| Crystal | Case | Theory | Remark | Decadic logarithm of the gas permeability coefficient in mol·m⁻¹·s⁻¹·Pa⁻¹ for that cell at infinite dilution and 25 °C | Decadic logarithm of the gas permeability coefficient in mol·m⁻¹·s⁻¹·Pa⁻¹ for that cell at infinite dilution and 200 °C | Decadic logarithm of the gas permeability coefficient in mol·m⁻¹·s⁻¹·Pa⁻¹ for that cell at infinite dilution and 400 °C | Decadic logarithm of the gas permeability coefficient in mol·m⁻¹·s⁻¹·Pa⁻¹ for that cell at infinite dilution and 900 °C |
|---|---|---|---|---|---|---|---|
| ordinary-density a-SiO2 constructed with a bond-switching algorithm | one He atom, at one supercell's bottleneck, ringed by 9 Si and 9 O atoms and centred 2.1 Å from the nearest atom of the empty host, with a closest He–O contact of 2.32 Å | transition-state theory on r2SCAN+rVV10 | this method missed its lab check on average over such films; the glass is a bond-switching model; uncertain by an order of magnitude or more; this model of silica is too open, and so too permeable | -17.8 | -16.0 | -15.1 | -14.1 |
| amorphous phase of Al2SiO5 | one He atom, at the bottleneck of one simulation cell, within a ring of 3 Al, 2 Si and 5 O, centered 1.78 Å from the nearest atom of the unperturbed glass, shortest contact He···O 2.06 Å | transition-state theory on r2SCAN+rVV10 | not checked against measurements; a learned potential made the glass; uncertain by an order of magnitude or more; a real film may be far more permeable | -32.3 | -25.3 | -21.8 | -18.2 |